Calculated properties

According to harmonic transition-state theory on optB88-vdW//rev-vdW-DF2, Cl loss from CoCl₂* to give CoCl* and Cl* on the Si-terminated (111) facet of CoSi₂ already carrying 10.8 H adatoms per nm² (1.12 nm² cell) (remark: the same calculation in rev-vdW-DF2 missed its lab check on clean surfaces' barriers) has a log10 of the forward rate constant in s⁻¹ at 200 °C of 1.8, a log10 of the forward rate constant in s⁻¹ at 300 °C of 3.7, a log10 of the forward rate constant in s⁻¹ at 400 °C of 5.1, a log10 of the reverse rate coefficient in s⁻¹ per surface site at 300 °C, for unit coverages of the reacting species of -0.2 and a log10 γ (reaction probability per gas-phase collision with the surface, no blocking by the layer, 300 °C) of 0.0.
At the harmonic transition-state theory on r2SCAN+rVV10//rev-vdW-DF2 level, the surface reaction CH₂OH_ads → CH₂_ads + OH_ads over Rh(100) (remark: the same calculation in rev-vdW-DF2 missed its lab check on barriers) shows a log10 of the forward rate constant in s⁻¹ at 200 °C of 8.2, a log10 of the forward rate constant in s⁻¹ at 300 °C of 8.9, a log10 of the forward rate constant in s⁻¹ at 400 °C of 9.5 and a log10 of the reverse rate coefficient in s⁻¹ per surface site at 300 °C, for unit coverages of the reacting species of 1.1.
According to harmonic transition-state theory on rev-vdW-DF2, the reaction SiF2I2* → SiFI2* + F* on Si/Ti-terminated Ti5Si3(0001) (remark: this method missed its lab check on barriers; the program warned about an electronic state; an adsorbate has partly split; the barrier may be too low, as DFT didn't follow the whole path; it probably has a faster way to split) has a log10 of the forward rate constant in s⁻¹ at 200 °C of 10.1, a log10 of the forward rate constant in s⁻¹ at 300 °C of 10.6 and a log10 of the forward rate constant in s⁻¹ at 400 °C of 10.9.
At the harmonic transition-state theory on rev-vdW-DF2 level, the reaction Mo(CH2CHCH2)Cp(CO)2* → Mo(cyclo[CCHCHCHCH])(CH2CHCH2)(CO)2* + H* on Mo(110) precovered with 11.4 O per nm² (1.75 nm² cell) (remark: this method missed its lab check on clean surfaces' barriers; the layer rearranges into a higher form than its reference, and a lower one may exist; the layer has a lower arrangement that the search missed; may be too fast, as any rise to the separated fragments isn't counted) shows a log10 of the forward rate constant in s⁻¹ at 200 °C of -6.1, a log10 of the forward rate constant in s⁻¹ at 300 °C of -2.8 and a log10 of the forward rate constant in s⁻¹ at 400 °C of -0.5.
At the harmonic transition-state theory on rev-vdW-DF2 level, the reaction Ir(acac)(CO)2* → Ir(CO)2* + acac* on Ir(211) precovered with 4.4 Al per nm² (1.82 nm² cell, acac: acetylacetonate) (remark: this method missed its lab check on clean surfaces' barriers; an adsorbed state may be short-lived; no saddle, as the path falls straight to the products; may be too fast, as any rise to the separated fragments isn't counted) shows a log10 of the forward rate constant in s⁻¹ at 200 °C of 10.9, a log10 of the forward rate constant in s⁻¹ at 300 °C of 11.0 and a log10 of the forward rate constant in s⁻¹ at 400 °C of 11.0.
According to harmonic transition-state theory on rev-vdW-DF2, the reaction Ru(CO)4* → Ru(CO)3* + CO* on Ru/Si-terminated CsCl-type RuSi(110) precovered with 6.2 CH3 per nm² (0.97 nm² cell) (remark: this method missed its lab check on clean surfaces' barriers; the surface itself rearranges; an adsorbed state may be short-lived; the layer rearranges into a higher form than its reference, and a lower one may exist; no saddle, as the path falls straight to the products; may be too fast, as any rise to the separated fragments isn't counted) has a log10 of the forward rate constant in s⁻¹ at 200 °C of 13.0, a log10 of the forward rate constant in s⁻¹ at 300 °C of 13.0 and a log10 of the forward rate constant in s⁻¹ at 400 °C of 12.9.
At the harmonic transition-state theory on rev-vdW-DF2 level, the ZrHI₃* → ZrI₃* + H* step on Al-terminated D0₂₃-ZrAl₃(110) (remark: this method missed its lab check on barriers) shows a log10 of the forward rate constant in s⁻¹ at 200 °C of 8.2, a log10 of the forward rate constant in s⁻¹ at 300 °C of 9.1, a log10 of the forward rate constant in s⁻¹ at 400 °C of 9.7 and a log10 of the reverse rate coefficient in s⁻¹ per surface site at 300 °C, for unit coverages of the reacting species of 12.4.
At the harmonic transition-state theory on optB88-vdW//rev-vdW-DF2 level, Si₃H₈* decomposition to SiH₃SiHSiH₃* + H* over Co/Si-terminated CoSi(100) with 13.7 atoms/nm² of predeposited silicon (1.17 nm² cell) (remark: the same calculation in rev-vdW-DF2 missed its lab check on clean surfaces' barriers) shows a log10 of the forward rate constant in s⁻¹ at 200 °C of 7.3, a log10 of the forward rate constant in s⁻¹ at 300 °C of 8.2, a log10 of the forward rate constant in s⁻¹ at 400 °C of 8.8, a log10 of the reverse rate coefficient in s⁻¹ per surface site at 300 °C, for unit coverages of the reacting species of -1.0 and a common logarithm of the reaction probability per molecule striking the surface from the gas at 300 °C of -2.7.
According to harmonic transition-state theory on optB88-vdW//rev-vdW-DF2, CH₃NH₂* → CH₃* + NH₂* on Al/Ru-terminated RuAl(110) (remark: the same calculation in rev-vdW-DF2 missed its lab check on barriers) has a log10 of the forward rate constant in s⁻¹ at 200 °C of -8.1, a log10 of the forward rate constant in s⁻¹ at 300 °C of -4.4, a log10 of the forward rate constant in s⁻¹ at 400 °C of -1.8, a log10 of the reverse rate coefficient in s⁻¹ per surface site at 300 °C, for unit coverages of the reacting species of -5.9 and a common logarithm of the reaction probability per molecule striking the surface from the gas at 300 °C of -10.8.
At the harmonic transition-state theory on optB88-vdW//rev-vdW-DF2 level, dissociation of adsorbed SiH₂I₂ into SiHI₂* and H* on Si-terminated NbSi₂(10-12) bearing 7.8 CH₃O per nm² (1.53 nm² cell) (remark: the same calculation in rev-vdW-DF2 missed its lab check on clean surfaces' barriers; the surface itself rearranges; it may split as it lands; the barrier may be too high, as the path starts above the reactants' lowest state; the layer rearranges into a higher form than its reference, and a lower one may exist; the barrier may be too low, as DFT didn't follow the whole path) shows a log10 of the forward rate constant in s⁻¹ at 200 °C of -1.5, a log10 of the forward rate constant in s⁻¹ at 300 °C of 1.0 and a log10 of the forward rate constant in s⁻¹ at 400 °C of 2.8.
According to harmonic transition-state theory on RPBE//rev-vdW-DF2, the reaction of adsorbed CoCl₂ with adsorbed hydrogen to form adsorbed CoCl and adsorbed HCl on Al/Co-terminated CoAl(110) carrying 6.6 preadsorbed H atoms per nm² (0.91 nm² cell) (remark: only an estimate, as no saddle converged) has a log10 of the forward rate constant in s⁻¹ at 200 °C, per site at unit coverages of 2.9, a log10 of the forward rate constant in s⁻¹ at 300 °C, per site at unit coverages of 4.8, a log10 of the forward rate constant in s⁻¹ at 400 °C, per site at unit coverages of 6.1 and a log10 of the reverse rate coefficient in s⁻¹ per surface site at 300 °C, for unit coverages of the reacting species of 9.3.
According to harmonic transition-state theory on optB88-vdW//rev-vdW-DF2, the reaction CH3CH2OH* + O* → CH3CH2O* + OH* on Ru(0001) precovered with 9.8 O per nm² (1.02 nm² cell) (remark: the same calculation in rev-vdW-DF2 missed its lab check on clean surfaces' barriers; a lower minimum lies just before the saddle) has a log10 of the forward rate constant in s⁻¹ at 200 °C, per site at unit coverages of 10.4, a log10 of the forward rate constant in s⁻¹ at 300 °C, per site at unit coverages of 10.8 and a log10 of the forward rate constant in s⁻¹ at 400 °C, per site at unit coverages of 11.1.
At the harmonic transition-state theory on RPBE//rev-vdW-DF2 level, the decomposition of adsorbed MoBr₄ to adsorbed MoBr₃ and adsorbed Br on silicon-terminated tetragonal MoSi₂(112) with 6.5 preadsorbed bromine atoms per square nanometer (1.24 nm² cell) (remark: the surface itself rearranges; the layer has a lower arrangement that the search missed; the saddle has no imaginary mode on a rigid slab; the layer rearranges into a higher form than its reference, and a lower one may exist; getting through the layer probably has a higher barrier; may be too fast, as any rise to the separated fragments isn't counted; the reactant is unbound in this method, so this means little) shows a log10 of the forward rate constant in s⁻¹ at 200 °C of -32.9, a log10 of the forward rate constant in s⁻¹ at 300 °C of -25.4 and a log10 of the forward rate constant in s⁻¹ at 400 °C of -20.1.
At the harmonic transition-state theory on r2SCAN+rVV10//rev-vdW-DF2 level, the dissociation of adsorbed SiBr₃Cl to adsorbed SiBr₂Cl and Br on Sc/Si-terminated ScSi(010) (unit cell with c < a < b) (remark: the same calculation in rev-vdW-DF2 missed its lab check on barriers; it probably has a faster way to split; the saddle is mainly another motion than the bond's breaking) shows a log10 of the forward rate constant in s⁻¹ at 200 °C of 12.2, a log10 of the forward rate constant in s⁻¹ at 300 °C of 12.2, a log10 of the forward rate constant in s⁻¹ at 400 °C of 12.2, a log10 of the reverse rate coefficient in s⁻¹ per surface site at 300 °C, for unit coverages of the reacting species of -1.4 and a common logarithm of the reaction probability per molecule striking the surface from the gas at 300 °C of 0.0.
At the harmonic transition-state theory on optB88-vdW//rev-vdW-DF2 level, the reaction Ti(CH3)(NH3)Cp2* → Ti(CH3)Cp2* + NH3* on N/Ti-terminated TiN(100) (remark: the same calculation in rev-vdW-DF2 missed its lab check on barriers) shows a log10 of the forward rate constant in s⁻¹ at 200 °C of 10.2, a log10 of the forward rate constant in s⁻¹ at 300 °C of 10.8, a log10 of the forward rate constant in s⁻¹ at 400 °C of 11.2 and a log10 of the reverse rate coefficient in s⁻¹ per surface site at 300 °C, for unit coverages of the reacting species of 1.5.
At the harmonic transition-state theory on r2SCAN+rVV10//rev-vdW-DF2 level, the reaction AlCl* → Al* + Cl* on Al/Cu-terminated θ-CuAl2(101) (remark: the same calculation in rev-vdW-DF2 missed its lab check on barriers) shows a log10 of the forward rate constant in s⁻¹ at 200 °C of 7.1, a log10 of the forward rate constant in s⁻¹ at 300 °C of 8.0, a log10 of the forward rate constant in s⁻¹ at 400 °C of 8.6, a log10 of the reverse rate coefficient in s⁻¹ per surface site at 300 °C, for unit coverages of the reacting species of 7.1 and a common logarithm of the reaction probability per molecule striking the surface from the gas at 300 °C of 0.0.
At the harmonic transition-state theory on optB88-vdW//rev-vdW-DF2 level, the reaction Pt(CH3)2(CO)2* → Pt(CH3)2(CO)* + CO* on Si-terminated PtSi(011) (axes b < a < c) precovered with 2.5 H per nm² (1.58 nm² cell) (remark: the same calculation in rev-vdW-DF2 missed its lab check on clean surfaces' barriers; it may split as it lands; only an estimate, as no saddle converged; may be too fast, as any rise to the separated fragments isn't counted) shows a log10 of the forward rate constant in s⁻¹ at 200 °C of 7.4, a log10 of the forward rate constant in s⁻¹ at 300 °C of 8.3 and a log10 of the forward rate constant in s⁻¹ at 400 °C of 9.0.
At the harmonic transition-state theory on optB88-vdW//rev-vdW-DF2 level, the reaction AlH2(Cp)* → AlH(Cp)* + H* on Al/Cu-terminated η2-CuAl(001) (axes b < c < a) (remark: the same calculation in rev-vdW-DF2 missed its lab check on barriers; no saddle was found on the path) shows a log10 of the forward rate constant in s⁻¹ at 200 °C of 9.9, a log10 of the forward rate constant in s⁻¹ at 300 °C of 10.6, a log10 of the forward rate constant in s⁻¹ at 400 °C of 11.2, a log10 of the reverse rate coefficient in s⁻¹ per surface site at 300 °C, for unit coverages of the reacting species of 11.5 and a common logarithm of the reaction probability per molecule striking the surface from the gas at 300 °C of 0.0.
At the harmonic transition-state theory on r2SCAN+rVV10//rev-vdW-DF2 level, the reaction Rh(CH2CHCH2)(CO)2* → Rh(CO)2* + CH2CHCH2* on Si-terminated MnP-type RhSi(011) (axes b < a < c) precovered with 3.8 CH2CHCH2 per nm² (1.58 nm² cell) (remark: the same calculation in rev-vdW-DF2 missed its lab check on clean surfaces' barriers; the layer has a lower arrangement that the search missed; the saddle has no imaginary mode on a rigid slab; the surface itself rearranges; may be too fast, as any rise to the separated fragments isn't counted) shows a log10 of the forward rate constant in s⁻¹ at 200 °C of 9.2, a log10 of the forward rate constant in s⁻¹ at 300 °C of 10.2 and a log10 of the forward rate constant in s⁻¹ at 400 °C of 10.8.
At the harmonic transition-state theory on RPBE//rev-vdW-DF2 level, the reaction Si2Cl6* → 2 SiCl3* on Si-terminated C54-TiSi2(111) precovered with 3.3 (Cp) per nm² (1.82 nm² cell) (remark: only an estimate, as no saddle converged; may be too fast, as any rise to the separated fragments isn't counted; the reactant is unbound in this method, so this means little) shows a log10 of the forward rate constant in s⁻¹ at 200 °C of -11.4, a log10 of the forward rate constant in s⁻¹ at 300 °C of -6.8 and a log10 of the forward rate constant in s⁻¹ at 400 °C of -3.6.
At the harmonic transition-state theory on RPBE//rev-vdW-DF2 level, the reaction Hf(MeCp)2(CH3)* → Hf(MeCp)(CH3)* + (MeCp)* on Si-terminated HfSi(210) (axes b < c < a) shows a log10 of the forward rate constant in s⁻¹ at 200 °C of 9.8, a log10 of the forward rate constant in s⁻¹ at 300 °C of 10.3, a log10 of the forward rate constant in s⁻¹ at 400 °C of 10.7 and a log10 of the reverse rate coefficient in s⁻¹ per surface site at 300 °C, for unit coverages of the reacting species of 2.9.
According to harmonic transition-state theory on r2SCAN+rVV10//rev-vdW-DF2, the reaction Hf(NH2)Cp2Cl* → HfCp2(NH)Cl* + H* on Hf/N-terminated HfN(100) (remark: the same calculation in rev-vdW-DF2 missed its lab check on barriers) has a log10 of the forward rate constant in s⁻¹ at 200 °C of -2.4, a log10 of the forward rate constant in s⁻¹ at 300 °C of 0.3, a log10 of the forward rate constant in s⁻¹ at 400 °C of 2.2 and a log10 of the reverse rate coefficient in s⁻¹ per surface site at 300 °C, for unit coverages of the reacting species of -2.2.
At the harmonic transition-state theory on RPBE//rev-vdW-DF2 level, the reaction SiH2I2* → SiHI2* + H* on Si-terminated IrSi(011) (axes b < a < c) precovered with 4.4 PF3 per nm² (1.57 nm² cell) (remark: the barrier may be too low, as DFT didn't follow the whole path; the reactant is unbound in this method, so this means little) shows a log10 of the forward rate constant in s⁻¹ at 200 °C of -13.3, a log10 of the forward rate constant in s⁻¹ at 300 °C of -8.9 and a log10 of the forward rate constant in s⁻¹ at 400 °C of -5.7.
According to harmonic transition-state theory on rev-vdW-DF2, the splitting of surface-bound CH₃CHCH₂ into surface-bound CH₂CHCH₂ and H on the Al/Rh-terminated (110) face of RhAl already carrying 5.9 Al(CH₃) adsorbates per square nanometer (1.01 nm² cell) (remark: this method missed its lab check on clean surfaces' barriers; the layer rearranges into a higher form than its reference, and a lower one may exist) has a log10 of the forward rate constant in s⁻¹ at 200 °C of -14.6, a log10 of the forward rate constant in s⁻¹ at 300 °C of -10.3, a log10 of the forward rate constant in s⁻¹ at 400 °C of -7.2 and a log10 γ (reaction probability per gas-phase collision with the surface, no blocking by the layer, 300 °C) of -24.1.